| Formula | Symmetry | System | Method | Result |
|---|---|---|---|---|
| Ni₅O₈ | Imm2 | - | r²SCAN+U | magnetic moment per atom 0.00 μB per atom |
| Tl₄SnTe₃ | I4/mcm | temperature: 600, bands: hse06, doping: 21 | Boltzmann transport in two models of scattering (r²SCAN's bands fitted to HSE06's, with spin-orbit coupling) | two-signed Seebeck coefficient at 600 K -31 μV K⁻¹ |
| Li₂ZnSnTe₄ | I-4 | - | DFT-HSE06 | calculated band gap 1.80 eV |
| Li3BO | R-3m | spin-orbit: if heavy | isotropic Eliashberg theory in r²SCAN | isotropic Eliashberg Tc 8.3 K |
| Cu7MgGe8O24 | P2/m | - | DFT-PBEsol | magnetic moment per atom 0.00 μB per atom |
| GeTe₂Se₂S₆O₁₈F₆ | P-1 | gap: HSE06, wavelength: 589, thickness: 500 | r²SCAN with independent particles and HSE06's gap, where absorption reaches 1 per μm | photon energy at which the absorption coefficient reaches 1 μm⁻¹ 2.12 eV |
| Sr₂CeHfO₆ | P2₁/c | - | DFT-r2SCAN | theoretical density 6.62 g/cm³; energy relative to competing phases 27 meV per atom; atomization energy per atom 6.62 eV atom⁻¹ |
| OsV2S6 | P63/mcm | (0001) surface | r²SCAN+rVV10 | ionization potential 5.98 eV |